DFT results

RPBE//rev-vdW-DF2 run on loss of one H atom from adsorbed CH₃CH₂CH to the Al/Sc-terminated Al₃Sc(111) surface, leaving CH₃CH₂C* and H* (remark: not checked against measurements) finished: reaction energy relative to isolated adsorbed species, without coadsorbate interactions = 0.65 eV
optB88-vdW//rev-vdW-DF2 run on SiH₂CH₃(ads) → SiHCH₃(ads) + H(ads) on Si-terminated tetragonal MoSi₂(112) (remark: not checked against measurements) finished: reaction energy relative to isolated adsorbed species, without coadsorbate interactions = -0.26 eV